Simulation summary

Q: What does rev-vdW-DF2 give for Al/Sc-terminated Al3Sc(111) with one Sc atom 0.2 Å below the surface replaced by H (H sits at the side of the vacancy, whose formation is included)?
A: The height of H above the clean surface's top atoms is 0.82 Å, the displacement of H from the lattice site is 2.17 Å, the distance from H to the nearest Al is 1.80 Å, the Bader charge of H is -0.82 e and the largest displacement of a host atom is 0.16 Å.